Computed values

[HSE06-D3(BJ)//r²SCAN+rVV10] Si0.5Ge0.5(100)-(2×1), with one H on each dimer atom, etch step (*Ge)2(*SiH)Ge• + C2F6(g) → (*Ge)2(*SiH)GeF + CF3(CF2)(g) (the dangling bond taking F from C2F6), 1.22 nm² cell (remark: this method missed its lab check on barriers; one random arrangement of the alloy; semilocal DFT tends to lower or remove radicals' barriers): E_a (from the adsorbed state) = 1.54 eV, energy of the transition state with respect to the infinitely separated reactants = 1.34 eV, backward activation energy E_a,b (adsorbed products as reference) = 1.02 eV, maximum energy increase from any state to any later state along the reaction path, counting desorption = 1.54 eV